Simulation summary

Q: What does r²SCAN-D4//ωB97X-D3(BJ) give for the metathesis reaction MoO2Cl2 + SiF4 → MoO2ClF + SiClF3 in the gas phase (remark: not checked against measurements)?
A: The Δ‡H at 298 K (singlet PES, referenced to separated reactants) is 98.7 kJ/mol.

Q: What does PW6B95-D3(BJ)//ωB97X-D3(BJ) give for the gas-phase ligand exchange Cu(dmap)2 + Zn(C2H5)2 → Cu(C2H5)(dmap) + Zn(C2H5)(dmap) (dmap: 1-dimethylamino-2-propoxide) (remark: not checked against measurements; the saddle lies below the separated products)?
A: The 298 K activation enthalpy for the doublet channel measured from the separated-reactant asymptote is -23.8 kJ/mol.

Task: estimate the PW6B95-D3(BJ)//ωB97X-D3(BJ) result for the gas-phase protolysis Ni(CH2CHCH2)Cp + CH3C(O)OH → Ni(CH3C(O)O)Cp + CH3CHCH2 (remark: the same calculation in ωB97M-V missed its lab check on activation energies).
Answer: enthalpy of activation at 298 K (triplet pathway, from separated reactants) 32.4 kJ/mol

Task: estimate the ωB97M-V//ωB97X-D3(BJ) result for the gas-phase protolysis SiBr4 + CH3SH → SiBr3SCH3 + HBr (remark: this method missed its lab check on activation energies; part of the path wasn't followed, so the barrier may be higher).
Answer: Δ‡H at 298 K (singlet PES, referenced to separated reactants) 112.6 kJ/mol

Task: estimate the PW6B95-D3(BJ)//ωB97X-D3(BJ) result for the gas-phase abstraction reaction between Cu(Me-amd) and oxygen atoms producing Cu(CH3NC(CH2)NCH3) plus OH (Me-amd: N,N'-dimethylacetamidinate) (remark: the same calculation in ωB97M-V missed its lab check on activation energies; the saddle lies below the separated products).
Answer: enthalpy of activation at 298 K (triplet pathway, from separated reactants) -129.1 kJ/mol

Task: estimate the PBE0-D3(BJ)//ωB97X-D3(BJ) result for the gas-phase abstraction Ir(EtCp)(CO)2 + H → Ir(cyclo[C(CHCH3)CHCHCHCH])(CO)2 + H2 (remark: the same calculation in ωB97M-V missed its lab check on activation energies).
Answer: 298 K activation enthalpy for the doublet channel measured from the separated-reactant asymptote 9.4 kJ/mol

Q: What does PW6B95-D3(BJ)//ωB97X-D3(BJ) give for the gas-phase formation of Hf(CH3O)2(NH2)2 and CH3OH from Hf(CH3O)3(NH2) and NH3 by protonolysis (remark: the same calculation in ωB97M-V missed its lab check on activation energies; the saddle lies below the separated products)?
A: The Δ‡H at 298 K (singlet PES, referenced to separated reactants) is 31.3 kJ/mol.

Task: estimate the PBE0-D3(BJ)//ωB97X-D3(BJ) result for the gas-phase formation of Si(CH3)3(OCH2CH3) and CH4 from Si(CH3)4 and CH3CH2OH by protonolysis (remark: the same calculation in ωB97M-V missed its lab check on activation energies).
Answer: Δ‡H at 298 K (singlet PES, referenced to separated reactants) 181.6 kJ/mol